Calculated properties

compound & theory & remark & log10 of the rate constant in cm³ molecule⁻¹ s⁻¹ (100 °C, high-pressure limit) & log10 of the rate constant in cm³ molecule⁻¹ s⁻¹ (200 °C, high-pressure limit) & log10 of the rate constant in cm³ molecule⁻¹ s⁻¹ (300 °C, high-pressure limit) & log10 of the rate constant in cm³ molecule⁻¹ s⁻¹ (400 °C, high-pressure limit) \\
\hline
the gas-phase addition OsO4 + HI → OsO3(OH)I & transition-state theory with Eckart tunneling on PW6B95-D3(BJ)//ωB97X-D3(BJ) & not checked against measurements; may be far slower at low pressure & -23.7 & -21.4 & -19.8 & -18.6 \\